1. Ca2Sc2Ge2O [I4/mmm]: r²SCAN nearest neighbours (Sc–O) 2.16 Å, nearest neighbours (Ca–O) 2.66 Å, nearest neighbours (Sc–Ge) 2.90 Å
2. La-Ag-In compound La2AgIn2 [C2/m]: r²SCAN nearest neighbours (Ag–In) 2.81 Å, nearest neighbours (La–In) 3.33 Å, nearest neighbours (La–Ag) 3.34 Å
3. In5Br4Cl [R-3m]: r2SCAN+rVV10 nearest neighbours (In–Cl) 3.16 Å, nearest neighbours (In–Br) 3.27 Å
4. Mg-Au-Bi compound Mg5Au4Bi [P4/mmm]: r²SCAN nearest neighbours (Mg–Au) 2.81 Å, nearest neighbours (Bi–Bi) 3.32 Å
5. La-Rh-Zn compound La3Rh4Zn7 [C2/m]: r²SCAN nearest neighbours (Rh–Zn) 2.49 Å, nearest neighbours (Zn–Zn) 2.62 Å, nearest neighbours (La–Rh) 2.85 Å
6. Ni-Ir-Cu compound Ni2IrCu [Cmmm]: r²SCAN nearest neighbours (Ni–Cu) 2.55 Å, nearest neighbours (Ni–Ir) 2.55 Å
7. Au-In compound Au6In [R-3]: r²SCAN nearest neighbours (Au–Au) 2.82 Å, nearest neighbours (In–In) 2.91 Å
8. Co2PtSi4 (cobalt platinum silicide) [R-3m]: r²SCAN nearest neighbours (Co–Si) 2.27 Å, nearest neighbours (Pt–Si) 2.53 Å
9. SrCoPH [P4/nmm]: r²SCAN nearest neighbours (Co–P) 2.21 Å, nearest neighbours (Sr–H) 2.42 Å
10. MgGe2VO6 [P21/c]: r2SCAN+U nearest neighbours (Ge–O) 1.71 Å, nearest neighbours (Mg–O) 2.00 Å, nearest neighbours (V–O) 2.08 Å
11. Ti-V-Al compound Ti2V4Al3 [C2/m]: r²SCAN nearest neighbours (Al–Al) 2.58 Å, nearest neighbours (V–V) 2.62 Å, nearest neighbours (Ti–V) 2.64 Å, nearest neighbours (V–Al) 2.66 Å
12. CuTaF6 (copper tantalum fluoride) [C2/m]: r2SCAN+rVV10 nearest neighbours (Cu–F) 1.90 Å, nearest neighbours (Ta–F) 1.90 Å
13. La2Rh5GaB2 (lanthanum rhodium gallium boride) [P4/mbm]: r²SCAN nearest neighbours (Rh–B) 2.26 Å, nearest neighbours (La–B) 2.78 Å, nearest neighbours (Rh–Ga) 2.79 Å
14. sulvanite-type Cu3VTe4 [P-43m]: r2SCAN+rVV10 nearest neighbours (Cu–Te) 2.54 Å, nearest neighbours (V–Te) 2.56 Å
15. Rb2NpI2Cl4 [I4/mmm]: r2SCAN+U nearest neighbours (Np–Cl) 2.59 Å, nearest neighbours (Np–I) 3.02 Å, nearest neighbours (Rb–I) 3.86 Å
16. SrCaZn10 [Pmmm]: r²SCAN nearest neighbours (Zn–Zn) 2.58 Å, nearest neighbours (Ca–Zn) 3.06 Å, nearest neighbours (Sr–Zn) 3.15 Å